DFT results

Crystal	Symmetry	Theory	ΔH_f [eV atom⁻¹]	measured
rhombohedral Bi2Se3	-	HSE06+D3	-0.42	formation enthalpy -140.2 kJ/mol (298 K)
PbVO2(SeO3)F	Pbca	PBE0	-1.74	-
In2Te3	Imm2, orthorhombic	B3LYP	-0.48	In2Te3 (β, F-43m): formation enthalpy -199 kJ/mol
chalcopyrite AgAlSe2	I-42d	r²SCAN	-0.74	-
Hf2Au	I4/mmm	PBE	-0.44	-
Cs3Bi2Br9	P-3m1	optB88-vdW	-1.32	-
B19 MoPt	-	PBEsol	-0.36	-
FeB-type HfSi	Pnma	revPBE	-0.79	formation enthalpy -142.26 kJ/mol, or -0.73719 eV/atom
foordite (SnNb2O6)	-	PBE0	-2.45	-
full-Heusler Fe2VSn	-	revPBE+D3	-0.10	-
LuCo3	R-3m, rhombohedral	BEEF-vdW	-0.20	-
CsAg5Te3	P4_2/mnm, tetragonal	r²SCAN	-0.36	-